Calculated properties

| Compound | Symmetry | System | Theory | Remark | Result |
|---|---|---|---|---|---|
| SiC | F-43m | Tl on Si's site at the extrinsic stacking fault on (111), charge -1 | r2SCAN meta-GGA | - | net atomic charge of Tl from Bader analysis, site nearest the fault plane 0.83 e; dNN(Tl), site closest to fault plane 2.16 Å; thallium Bader net charge away from the fault (bulk-like site) 0.79 e; Tl nearest-neighbour distance far from the fault plane 2.164 Å |
| InGaZnO4 (R3m) with Zr on 6.25% of the Ga sites (7.7×10²⁰ cm⁻³) | - | crystal with Ga and Zn in separate layers, periodic array of neutral dopants, at the undoped r2SCAN lattice, no spin-orbit coupling | TASK on r²SCAN geometries | the same calculation in HSE06 missed its lab check | calculated change in the gap between the host-like VBM and CBM on doping 0.037 eV |
| clean Mo(110) | - | S atom (in C6H5S; bonded to C, and to 3 Mo of the surface) of reacted PhSH (split into C6H5S (on Mo) and H (on Mo)), surface coverage 0.89 nm⁻² | RPBE ΔSCF on r²SCAN+rVV10 geometries | not checked against measurements; other products may be lower | core-level S 2p3/2 binding-energy shift (relative to S bonded to H and C in gaseous PhSH, after adding the adsorbate-free surface's work function) -2.06 eV |
| ferroelectric orthorhombic HfO2 | - | H interstitial defect complexed with an O interstitial, charge +1, at a 3-fold site of O, C1 symmetry, atom: the defect's H, with 1 O and 2 Hf as neighbours | r2SCAN meta-GGA | the structure may be metastable in r2SCAN | on-site IFC along the stiffest principal axis (rest of the lattice fixed) 45.8 eV/Å²; middle eigenvalue of the on-site force-constant matrix with all other atoms held fixed 3.26 eV/Å²; on-site force constant along the softest direction (all other atoms fixed) 2.31 eV/Å²; harmonic zero-point energy difference (H minus D) 93 meV |
| Si(100)-(2×1) slab with one OH at the same end of every dimer in a row and one H at the opposite end | - | Ru atom (in O3Ru; bonded to 3 O, and to Si of the surface) of reacted RuO4 (split into O2Ru (on Si) and 2 × O (on Si)), surface coverage 0.85 nm⁻² | r²SCAN ΔSCF on r²SCAN+rVV10 geometries | its lab check passed, but had no case like this; its calibration, in a metal, may not carry over; other products may be lower; less sure, as electrons probably drifted into a level that the hole pulls down; less sure for a transition metal in a compound | Ru 3d5/2 core-electron binding energy (CEBE) from the adsorbate-free substrate's vacuum level on a scale anchored to one measured line 283.82 eV |
| amorphous multicomponent oxide with In, Ga and Zn cations in a mole ratio of 4:1:1 | - | O atom (bonded to 4 In; 2.54 Å from the defect) (the lower in coupling of 2 such) at interstitial H (charge -1; as H on metal; nearest metals In at 1.7 Å, In at 2.1 Å, In at 3.1 Å, Ga at 3.2 Å and Ga at 3.4 Å) | r2SCAN meta-GGA | such values missed their lab check; a learned potential made the glass; usually not the lowest form at this charge | ¹⁷O quadrupolar coupling constant C_Q -1.37 MHz; electric field gradient asymmetry parameter 0.75 |
| amorphous SiO2 with 4.1 OH per nm² | - | Mo(CO)6 adsorbed on a full inhibitor layer of methanesulfonic acid (bound by MeSO3H + OH* → CH3SO3* + H2O; 3.4 per nm²), 1.45 nm² cell | optB88-vdW//r²SCAN+rVV10 | not checked against measurements; one patch of a glass that a learned potential made; the slab has a lower form | E_ads of the molecule (negative = bound) -0.78 eV |
| Σ17 (223)[1-10] symmetric tilt grain boundary in L12 Al3Sc | - | - | DFT (PBEsol) | not checked against measurements | interfacial work of separation 2.27 J m-2 |
| clean Cu(111) | - | reaction Hf(NMe2)4 → C8H23HfN4* + H* (by C-H scission; Hf(NMe2)4 = tetrakis(dimethylamido)hafnium) at a full inhibitor layer of diethyl sulfide (bound by Et2S → C4H9S* + ½ H2; 2.7 per nm²), 1.48 nm² periodic slab model | r²SCAN+rVV10 | not checked against measurements; a product has no bond to the surface, and might desorb; the inhibitors move aside, over an unknown barrier | reaction energy to the adsorbed products, relative to the separated reactants 0.53 eV |
| Na + Na system (two neutral atoms in free space) | - | zero of energy at infinitely separated atoms, lowest electronic state obtained | scalar-relativistic MP2 | not checked against measurements | interaction energy at a separation of 0.8 Å 92.71 eV; interaction energy at a separation of 0.9 Å 56.31 eV; interaction energy at a separation of 1 Å 34.30 eV; interaction energy at a separation of 1.1 Å 21.23 eV; interaction energy at a separation of 1.2 Å 13.43 eV; interaction energy at a separation of 1.3 Å 8.730 eV |
| monoanion [HfCl2(OH)3(H2O)]⁻ in water solution | - | six-coordinate octahedral, total spin 0 | B3LYP-D4/C-PCM with 12 explicit outer waters | - | Hf–Cl bond length (avg.) 2.578 Å; average Hf–OH bond length 2.043 Å; average Hf–Ow bond distance 2.255 Å; no. of H-bonds donated to outer H₂O 4; number of hydrogen bonds accepted from outer-sphere water molecules 8 |
| reaction Ni(CH2CHCH2)(Cp)* + H* → Ni(CH2CHCH2)* + CpH* on Ni-terminated δ-Ni2Si(100) (axes b < a < c) | - | - | r²SCAN+rVV10//rev-vdW-DF2 | this method puts whole depositions too far uphill | reaction energy at infinite separation of the adsorbed species -0.50 eV |
| bilayer of MoSSe (Se-Mo-S from the bottom) on MoSSe (S-Mo-Se from the bottom) sliding from AbA BcB to AbA CaC stacking | - | stacking sequence read from the bottom up, capital letters denote anions | rev-vdW-DF2 | not checked against measurements; sensitive to the choice of valence shells | shear DW energy (FK model) 0.893 eV/nm; tensile DW energy (FK model) 1.433 eV/nm; tensile domain wall width (Frenkel-Kontorova model) 6.38 nm |
| Zn grain-boundary diffusion in fcc Al along the Σ5 (210)[001] symmetric tilt boundary | - | - | r2SCAN meta-GGA | this method missed its lab check | energy of substitutional Zn above the most favourable Zn configuration there 0.00 eV; relative energy of the substitutional Zn–vacancy pair on Al sites, referenced to the most stable Zn state there 0.41 eV; energy of interstitial or interstitialcy Zn above the most favourable Zn configuration there 0.08 eV |
| decomposition of adsorbed CHNH2 to adsorbed CNH2 and adsorbed H on silicon-terminated TiSi(210) (indexed with b < c < a) | - | - | rev-vdW-DF2 | this method missed its lab check | activation barrier relative to the adsorbed reactant 0.94 eV |
| In2O3 (amorphous) | - | O atom (bonded to 3 In at 2.10 to 2.14 Å), defect-free, melt-quenched sample 2 | HSE06 on r²SCAN geometries | such values missed their lab check; a learned potential made the glass | ¹⁷O quadrupolar coupling constant C_Q 5.27 MHz |